Crystal	Space group	Functional	Formation energy from the elements [eV atom⁻¹]	experiment
cubic CdAl2Se4 (cadmium aluminum selenide)	Fd-3m	r2SCAN meta-GGA	-0.9	-
hexagonal NbRh3	P63/mmc	DFT (PBE)	-0.5	-
YAlO3	R-3c	r2SCAN meta-GGA	-3.6	YAlO3 (perovskite, Pnma): formation enthalpy -1813.4 kJ/mol (298 K)
strontiofluorite (strontium fluoride)	-	r2SCAN meta-GGA	-4.2	formation enthalpy -1216.3 kJ/mol, or -4.202 eV/atom (298 K)